{"formula": "cyclo[CH2CH2CH2CHCH]* → cyclo[CH2CH2CHCHCH]* + H* on the Si-terminated (110) surface of Mo5Si3", "xc": "harmonic transition-state theory on optB88-vdW//rev-vdW-DF2", "remark": "the same calculation in rev-vdW-DF2 missed its lab check on barriers", "log10(k_f/s⁻¹) at 200 °C": 3.8, "log10(k_f/s⁻¹) at 300 °C": 5.4, "log10(k_f/s⁻¹) at 400 °C": 6.5, "common logarithm of the rate constant of the back reaction in s⁻¹ per site, at 300 °C and unit coverages": 7.7, "log10 of the reactive sticking coefficient at 300 °C": -0.2}
{"formula": "cyclo[C(CCH3)CCHCHCH]* + * → cyclo[C(CCH3)CCCHCH]* + H* on NiSi(111) (Ni/Si-terminated)", "xc": "harmonic transition-state theory on optB88-vdW//rev-vdW-DF2", "remark": "the same calculation in rev-vdW-DF2 missed its lab check on barriers", "log10(k_f/s⁻¹) at 200 °C": 6.2, "log10(k_f/s⁻¹) at 300 °C": 7.4, "log10(k_f/s⁻¹) at 400 °C": 8.2, "common logarithm of the rate constant of the back reaction in s⁻¹ per site, at 300 °C and unit coverages": 2.6}
{"formula": "CH3I* → CH3* + I* on Al/Ir-terminated IrAl(110)", "xc": "harmonic transition-state theory on r2SCAN+rVV10//rev-vdW-DF2", "remark": "the same calculation in rev-vdW-DF2 missed its lab check on barriers", "log10(k_f/s⁻¹) at 200 °C": 3.3, "log10(k_f/s⁻¹) at 300 °C": 5.0, "log10(k_f/s⁻¹) at 400 °C": 6.2, "common logarithm of the rate constant of the back reaction in s⁻¹ per site, at 300 °C and unit coverages": -6.0, "log10 of the reactive sticking coefficient at 300 °C": -1.3}
{"formula": "the reaction SiCl2I2* → SiCl2I* + I* on Si-terminated TiSi(210) (axes b < c < a)", "xc": "harmonic transition-state theory on optB88-vdW//rev-vdW-DF2", "remark": "the same calculation in rev-vdW-DF2 missed its lab check on barriers; an adsorbate has partly split; the barrier may be too low, as DFT didn't follow the whole path; it probably has a faster way to split", "log10(k_f/s⁻¹) at 200 °C": 12.2, "log10(k_f/s⁻¹) at 300 °C": 12.3, "log10(k_f/s⁻¹) at 400 °C": 12.3}
{"formula": "CH3NH2* → CH3NH* + H* on the Si-terminated C54-TiSi2(111) surface", "xc": "harmonic transition-state theory on r2SCAN+rVV10//rev-vdW-DF2", "remark": "the same calculation in rev-vdW-DF2 missed its lab check on barriers", "log10(k_f/s⁻¹) at 200 °C": 5.3, "log10(k_f/s⁻¹) at 300 °C": 6.6, "log10(k_f/s⁻¹) at 400 °C": 7.5, "common logarithm of the rate constant of the back reaction in s⁻¹ per site, at 300 °C and unit coverages": 2.3, "log10 of the reactive sticking coefficient at 300 °C": -2.9}
{"formula": "SiCl2N(CH3)2* → N(CH3)2* + SiCl2* over the Si-terminated (011) facet of PtSi (b < a < c)", "xc": "harmonic transition-state theory on RPBE//rev-vdW-DF2", "log10(k_f/s⁻¹) at 200 °C": 4.3, "log10(k_f/s⁻¹) at 300 °C": 5.9, "log10(k_f/s⁻¹) at 400 °C": 7.0, "common logarithm of the rate constant of the back reaction in s⁻¹ per site, at 300 °C and unit coverages": 3.1}
{"formula": "MoO(NH3)Cl3* → MoOCl3* + NH3* on the Mo/N-terminated β-Mo2N(001) surface", "xc": "harmonic transition-state theory on optB88-vdW//rev-vdW-DF2", "remark": "the same calculation in rev-vdW-DF2 missed its lab check on barriers; only an estimate, as no saddle converged", "log10(k_f/s⁻¹) at 200 °C": 4.2, "log10(k_f/s⁻¹) at 300 °C": 5.9, "log10(k_f/s⁻¹) at 400 °C": 7.1}
{"formula": "reaction Rh(chd)* + O* → Rh(cyclo[CH2CHCHCHCHCH])* + OH* on Rh(111)", "case": "chd: 1,3-cyclohexadiene", "xc": "harmonic transition-state theory on RPBE//rev-vdW-DF2", "log₁₀(k_1/s⁻¹), forward step, per site with θ = 1 for each adsorbed reactant, T = 200 °C": 1.5, "log₁₀(k_1/s⁻¹), forward step, per site with θ = 1 for each adsorbed reactant, T = 300 °C": 3.5, "log₁₀(k_1/s⁻¹), forward step, per site with θ = 1 for each adsorbed reactant, T = 400 °C": 4.9, "common logarithm of the rate constant of the back reaction in s⁻¹ per site, at 300 °C and unit coverages": 8.8}